Calculated properties

otherwise clean GaAs(110) surface, reaction SiH3* → SiH2* + H* (decomposition of an adsorbed fragment; the group's H moves to a surface Ga atom that is two bonds from its site, and its Si atom bonds to a surface As atom that is three or more bonds from its site) at two bonded surface atoms (Ga-SiH3 and As-H), 1.35 nm² cell by r2SCAN+rVV10 → H-Ga internuclear distance across the new bond in the optimized product structure 1.55 Å, Si-As internuclear distance across the new bond in the optimized product structure 2.47 Å